DFT results

crystal	symmetry	system	functional	calculated lowest direct bandgap [eV]	lab value
3C-silicon carbide	No. 216	+1% strain applied along the [110] axis	GW (G0W0 from PBE)	5.520	unstrained SiC (cubic, F-43m): smallest direct gap 6.0 eV (300 K)